Computed values

Task: estimate the LAK on r²SCAN geometries result for an O atom (bonded to 2 In and 2 Zn; 3.58 Å from the defect) at an O vacancy holding two H (charge +2; as one H on metal and a hydroxyl; the missing O was bonded to 1 In, 1 Ga and 1 Zn; nearest metals Ga at 1.6 Å, Zn at 2.0 Å, Zn at 3.0 Å, In at 3.0 Å and In at 3.6 Å) in amorphous InGaZnO4 of low density (5.24 g/cm³) (remark: such values missed their lab check; a learned potential made the glass; the sign means little, as η is near 1).
Answer: ¹⁷O NMR quadrupolar coupling parameter C_Q 2.64 MHz

Q: What does LAK on r²SCAN geometries give for an O atom (bonded to 1 In, 1 Ga and 1 Zn; 3.79 Å from the defect) at interstitial H (charge -1; as H on metal; nearest metals Ga at 1.6 Å, Zn at 2.1 Å, Ga at 2.7 Å, Ga at 3.1 Å and Ga at 3.2 Å) in a-InGaZnO (In:Ga:Zn = 1:2:1) (remark: such values missed their lab check; a learned potential made the glass; usually not the lowest form at this charge; includes a lasting rearrangement of the glass)?
A: The ¹⁷O NMR quadrupolar coupling parameter C_Q is 5.27 MHz.

Task: estimate the HSE06 on r²SCAN geometries result for an O atom (bonded to 1 Ga and 3 Zn; 2.85 Å from the defect) at an O vacancy (charge 0; the missing O was bonded to 1 In, 2 Ga and 1 Zn; nearest metals Ga at 1.7 Å, Ga at 1.7 Å, Zn at 1.8 Å, In at 2.7 Å and Ga at 3.2 Å) in a-InGaZnO (In:Ga:Zn = 1:3:6) (remark: such values missed their lab check; a learned potential made the glass).
Answer: ¹⁷O NMR quadrupolar coupling parameter C_Q -2.98 MHz

Q: What does r²SCAN give for an O atom (bonded to 2 In and 2 Ga; 2.49 Å from the defect) at interstitial H (charge -1; as a hydroxyl; nearest metals Ga at 2.3 Å, Ga at 2.5 Å, In at 2.7 Å, Ga at 2.9 Å and In at 3.1 Å) in amorphous In-Ga oxide (In:Ga = 1:2) (remark: such values missed their lab check; a learned potential made the glass; metals trap two of the electrons, and in HSE06 such forms are almost never as stable as charge +1)?
A: The ¹⁷O NMR quadrupolar coupling parameter C_Q is 3.46 MHz and the asymmetry η_Q of the quadrupole coupling tensor is 0.55.

Q: What does r²SCAN give for an O atom (bonded to 3 Ga; 2.35 Å from the defect) at interstitial H (charge -1; as H on metal; nearest metals Ga at 1.7 Å, Ga at 1.8 Å, Ga at 2.6 Å, Ga at 3.2 Å and Ga at 3.4 Å) in am-Ga2O3 (remark: such values missed their lab check; a learned potential made the glass; usually not the lowest form at this charge)?
A: The ¹⁷O NMR quadrupolar coupling parameter C_Q is 5.59 MHz and the asymmetry η_Q of the quadrupole coupling tensor is 0.63.

Q: What does LAK on r²SCAN geometries give for an O atom (bonded to 1 In and 2 Ga; 3.41 Å from the defect) at an O vacancy (charge 0; the missing O was bonded to 2 In, 1 Ga and 1 Zn; nearest metals In at 1.4 Å, Ga at 1.6 Å, In at 2.5 Å, Zn at 2.6 Å and Ga at 3.7 Å) in a-InGaZnO (In:Ga:Zn = 1:3:2) (remark: such values missed their lab check; a learned potential made the glass)?
A: The ¹⁷O NMR quadrupolar coupling parameter C_Q is 4.64 MHz.

Task: estimate the r²SCAN result for an O atom (bonded to 2 Ga and 1 Zn at 1.84 to 1.91 Å) in a-InGaZnO (In:Ga:Zn = 1:4:1) (defect-free, quenched sample 1) (remark: such values missed their lab check; a learned potential made the glass).
Answer: ¹⁷O NMR quadrupolar coupling parameter C_Q 5.10 MHz and asymmetry η_Q of the quadrupole coupling tensor 0.42

Q: What does LAK on r²SCAN geometries give for an O atom (bonded to 1 Ga and 2 Zn; 3.23 Å from the defect) at interstitial H (charge +1; as a hydroxyl; nearest metals Ga at 2.3 Å, Zn at 2.3 Å, Ga at 2.4 Å, Ga at 2.6 Å and Zn at 2.8 Å) in amorphous oxide of Ga and Zn in the atomic ratio 1:1 (remark: such values missed their lab check; a learned potential made the glass)?
A: The ¹⁷O NMR quadrupolar coupling parameter C_Q is 4.67 MHz.

Q: What does LAK on r²SCAN geometries give for an O atom (bonded to 3 In; 3.92 Å from the defect) at an O vacancy (charge +2; the missing O was bonded to 3 In; nearest metals In at 2.6 Å, In at 2.6 Å, In at 2.7 Å, In at 3.1 Å and In at 3.5 Å) in a-InGaZnO (In:Ga:Zn = 3:1:1) (remark: such values missed their lab check; a learned potential made the glass)?
A: The ¹⁷O NMR quadrupolar coupling parameter C_Q is 5.56 MHz.

Task: estimate the LAK on r²SCAN geometries result for an O atom (bonded to 1 In and 3 Zn at 2.01 to 2.11 Å) in a-InGaZnO (In:Ga:Zn = 3:1:2) (defect-free, quenched sample 6) (remark: such values missed their lab check; a learned potential made the glass).
Answer: ¹⁷O NMR quadrupolar coupling parameter C_Q -1.88 MHz

Q: What does HSE06 on r²SCAN geometries give for an O atom (bonded to 3 In and 1 Zn; 3.42 Å from the defect) at an O vacancy holding one H (charge -1; as H on metal; the missing O was bonded to 3 In and 1 Zn; nearest metals In at 1.7 Å, Zn at 2.1 Å, In at 2.5 Å, In at 2.6 Å and In at 3.4 Å) in a-InGaZnO (In:Ga:Zn = 5:1:3) (remark: such values missed their lab check; a learned potential made the glass; it may ionize in a larger cell; metals trap two of the electrons, and in HSE06 such forms are almost never as stable as charge +1; the sign means little, as η is near 1)?
A: The ¹⁷O NMR quadrupolar coupling parameter C_Q is -1.82 MHz.

Q: What does HSE06 on r²SCAN geometries give for an O atom (bonded to 2 In and 1 Ga; 3.96 Å from the defect) at interstitial H (charge -1; as H on metal; nearest metals In at 1.7 Å, Zn at 2.8 Å, In at 3.1 Å, Ga at 3.2 Å and Ga at 3.2 Å) in amorphous In-Ga-Zn oxide (In:Ga:Zn = 3:2:1) (remark: such values missed their lab check; a learned potential made the glass; usually not the lowest form at this charge)?
A: The ¹⁷O NMR quadrupolar coupling parameter C_Q is 4.32 MHz.

Q: What does LAK on r²SCAN geometries give for an O atom (bonded to 3 In and 1 Zn; 3.61 Å from the defect) at interstitial H (charge +1; as a hydroxyl; nearest metals Zn at 2.5 Å, In at 2.7 Å, In at 2.7 Å, In at 2.7 Å and Zn at 2.9 Å) in a-InGaZnO (In:Ga:Zn = 2:1:3) (remark: such values missed their lab check; a learned potential made the glass; includes a lasting rearrangement of the glass)?
A: The ¹⁷O NMR quadrupolar coupling parameter C_Q is -3.05 MHz.

Task: estimate the LAK on r²SCAN geometries result for an O atom (bonded to 2 Ga and 2 Zn; 3.55 Å from the defect) at an O vacancy (charge +2; the missing O was bonded to 1 Ga and 3 Zn; nearest metals Ga at 2.1 Å, Zn at 2.2 Å, Zn at 2.4 Å, Zn at 3.1 Å and Zn at 3.1 Å) in amorphous oxide of Ga and Zn in the atomic ratio 1:2 (remark: such values missed their lab check; a learned potential made the glass).
Answer: ¹⁷O NMR quadrupolar coupling parameter C_Q -2.06 MHz

Task: estimate the LAK on r²SCAN geometries result for an O atom (bonded to 1 In, 2 Ga and 1 Zn; 2.91 Å from the defect) at interstitial H (charge -1; as a hydroxyl; nearest metals Ga at 2.4 Å, Zn at 2.6 Å, Zn at 2.6 Å, In at 2.8 Å and Ga at 2.9 Å) in amorphous In-Ga-Zn oxide (In:Ga:Zn = 2:2:1) (remark: such values missed their lab check; a learned potential made the glass; it may ionize in a larger cell; metals trap two of the electrons, and in HSE06 such forms are almost never as stable as charge +1).
Answer: ¹⁷O NMR quadrupolar coupling parameter C_Q 2.63 MHz

Q: What does HSE06 on r²SCAN geometries give for an O atom (bonded to 1 In and 2 Ga; to 2 In and 2 Ga without the defect; 3.30 Å from the defect) at interstitial H (charge +1; as a hydroxyl; nearest metals Ga at 2.4 Å, Ga at 2.6 Å, In at 2.7 Å, Ga at 2.9 Å and Ga at 3.6 Å) in amorphous oxide of In and Ga in the atomic ratio 1:5 (remark: such values missed their lab check; a learned potential made the glass; the sign means little, as η is near 1)?
A: The ¹⁷O NMR quadrupolar coupling parameter C_Q is -3.63 MHz.

Task: estimate the LAK on r²SCAN geometries result for an O atom (bonded to 3 In and 1 Zn; 2.59 Å from the defect) at interstitial H (charge -1; as a hydroxyl; nearest metals Ga at 2.3 Å, In at 2.4 Å, Zn at 2.7 Å, In at 2.7 Å and Zn at 2.8 Å) in a-InGaZnO (In:Ga:Zn = 2:1:2) (remark: such values missed their lab check; a learned potential made the glass; it may ionize in a larger cell; metals trap two of the electrons, and in HSE06 such forms are almost never as stable as charge +1).
Answer: ¹⁷O NMR quadrupolar coupling parameter C_Q 2.19 MHz

Q: What does HSE06 on r²SCAN geometries give for an O atom (bonded to 4 In at 2.13 to 2.33 Å) in a-InGaZnO (In:Ga:Zn = 4:1:1) (defect-free, quenched sample 4) (remark: such values missed their lab check; a learned potential made the glass)?
A: The ¹⁷O NMR quadrupolar coupling parameter C_Q is 2.21 MHz.

Task: estimate the r²SCAN result for an O atom (bonded to 3 In and 1 Zn; 3.63 Å from the defect) at an O vacancy (charge 0; the missing O was bonded to 4 In; nearest metals In at 1.7 Å, In at 1.9 Å, In at 2.4 Å, In at 2.7 Å and In at 3.6 Å) in a-InGaZnO (In:Ga:Zn = 2:1:1) (remark: such values missed their lab check; a learned potential made the glass).
Answer: ¹⁷O NMR quadrupolar coupling parameter C_Q -3.71 MHz and asymmetry η_Q of the quadrupole coupling tensor 0.45

Task: estimate the LAK on r²SCAN geometries result for an O atom (bonded to 3 In; 3.01 Å from the defect) at interstitial H (charge -1; as a hydroxyl; nearest metals In at 2.6 Å, In at 2.7 Å, In at 2.8 Å, In at 2.9 Å and In at 2.9 Å) in amorphous In-Zn oxide (In:Zn = 5:1) (remark: such values missed their lab check; a learned potential made the glass; it may ionize in a larger cell; metals trap two of the electrons, and in HSE06 such forms are almost never as stable as charge +1; includes a lasting rearrangement of the glass).
Answer: ¹⁷O NMR quadrupolar coupling parameter C_Q 4.69 MHz

Q: What does r²SCAN give for an O atom (neighbours Zn at 2.05 Å (which has 4 O), Zn at 2.07 Å (4 O), In at 2.26 Å (6 O), In at 2.37 Å (6 O); 3.35 Å from the defect) at an O vacancy holding one H (charge -1; as H on metal; the missing O was bonded to 4 In; nearest metals In at 1.9 Å, In at 2.1 Å, In at 2.3 Å, In at 2.6 Å and Zn at 3.1 Å) in amorphous oxide of In and Zn in the atomic ratio 1:1 (remark: such values missed their lab check; a learned potential made the glass; it may ionize in a larger cell; metals trap two of the electrons, and in HSE06 such forms are almost never as stable as charge +1)?
A: The ¹⁷O NMR quadrupolar coupling parameter C_Q is 3.00 MHz and the asymmetry η_Q of the quadrupole coupling tensor is 0.63.

Task: estimate the r²SCAN result for an O atom (bonded to 3 In and 1 Ga; 3.60 Å from the defect) at interstitial H (charge +1; as a hydroxyl; nearest metals In at 2.6 Å, In at 2.7 Å, In at 2.7 Å, In at 3.0 Å and Ga at 3.0 Å) in amorphous oxide of In and Ga in the atomic ratio 1:1 (remark: such values missed their lab check; a learned potential made the glass; includes a lasting rearrangement of the glass).
Answer: ¹⁷O NMR quadrupolar coupling parameter C_Q -3.26 MHz and asymmetry η_Q of the quadrupole coupling tensor 0.55

Task: estimate the HSE06 on r²SCAN geometries result for an O atom (bonded to 3 Ga at 1.89 to 1.92 Å) in a-InGaZnO (In:Ga:Zn = 2:3:1) (defect-free, quenched sample 1) (remark: such values missed their lab check; a learned potential made the glass).
Answer: ¹⁷O NMR quadrupolar coupling parameter C_Q 6.03 MHz

Task: estimate the r²SCAN result for an O atom (bonded to 1 In and 3 Zn; 3.41 Å from the defect) at interstitial H (charge +1; as a hydroxyl; nearest metals Zn at 2.3 Å, Zn at 2.6 Å, Zn at 2.7 Å, In at 2.8 Å and In at 2.8 Å) in amorphous In-Ga-Zn oxide (In:Ga:Zn = 4:2:3) (remark: such values missed their lab check; a learned potential made the glass).
Answer: ¹⁷O NMR quadrupolar coupling parameter C_Q 2.96 MHz and asymmetry η_Q of the quadrupole coupling tensor 0.87